DFT results

[Ge(C₄H₄O₆)(OH)₃(H₂O)]⁻(aq) (octahedral, singlet, ligand bound by 1 alcohol O and 1 carboxyl O, protonated at alcohol O and carboxyl O; ligand, in any protonation state: L-tartrate) was studied in B3LYP-D4/C-PCM with 12 explicit outer waters, where its mean bond length from Ge to the ligand's alcohol O equals 1.891 Å, its mean length of the Ge–O bonds to the ligand's carboxyl donors equals 1.963 angstrom, its average Ge–O distance to the hydroxo ligands equals 1.870 angstrom, its average Ge–Ow bond distance equals 2.011 angstrom, its number of solute–H···OH₂ hydrogen bonds to the outer waters equals 3 and its number of solute–outer water hydrogen bonds with the solute as acceptor equals 6.

[Ge(C₆H₅O₇)(OH)₂(H₂O)]⁻(aq) (octahedral, singlet, ligand bound by 1 alcohol O and 2 carboxyl O, protonated at carboxyl O; ligand, in any protonation state: citrate) was studied in B3LYP-D4/C-PCM with 12 explicit outer waters, where its mean bond length from Ge to the ligand's alcohol O equals 1.902 Å, its mean length of the Ge–O bonds to the ligand's carboxyl donors equals 1.972 angstrom, its average Ge–O distance to the hydroxo ligands equals 1.833 angstrom, its average Ge–Ow bond distance equals 1.956 angstrom, its number of solute–H···OH₂ hydrogen bonds to the outer waters equals 3 and its number of solute–outer water hydrogen bonds with the solute as acceptor equals 8.